r²SCAN on HSE06 geometries predicts that Mn on Ga's site next to a vacancy of Ga in wurtzite GaN (P63mc) (charge -2, spin 3/2, about Cs symmetry, nucleus: Ga with 4 N at 1.94 to 1.96 Å, 3.18 Å from the atom with the most spin) (remark: may be spin-contaminated) has a CQ(⁶⁹Ga) of 4.99 MHz and a Voronoi atomic spin population ρ of 0.005 electrons. r²SCAN on HSE06 geometries gives a lithium dopant on a gallium site neighboring an iron dopant on a gallium site (Li_{Ga}–Fe_{Ga}) in beta-Ga2O3 (charge -2, spin 5/2, on the Ga site with 6 O at a mean 2.00 Å and the Ga site with 6 O at a mean 2.00 Å, about C1 symmetry, nucleus: Ga with 4 O at 1.79 to 1.88 Å, 3.23 Å from the atom with the most spin) a CQ(⁶⁹Ga) of -22.0 MHz and a Voronoi atomic spin population ρ of 0.014 electrons.